DFT results

According to r²SCAN ΔSCF on r²SCAN+rVV10 geometries, a surface W atom (bonded to H and 10 W, and to Si of the adsorbate; level with the adsorbate-free surface's top heavy atom; one of 2 alike) beside reacted SiH3(NiPr2) (split into C6H16NSi (on W) and H (on W)) on adsorbate-free W(110) (coverage 0.88 per nm²) (remark: its lab check passed, but had no case like this; other products may be lower) has a W 4f7/2 binding energy (referenced to the Fermi level, calibrated to one measured line) of 31.05 eV, a binding energy offset of the tungsten 4f7/2 photoemission peak from the substrate's own peak of -0.34 eV, an initial-state term of ΔE<sub>B</sub>(W 4f7/2) relative to the substrate line of -0.28 eV and a screening component of the substrate-referenced tungsten 4f7/2 binding-energy shift of -0.06 eV.